Computed values

1. tetragonal ordered In0.25Ga0.25Al0.5Sb (P-4m2, no. 115): PET-OMat-S (machine-learned potential) formation energy from the elements -0.1 eV per atom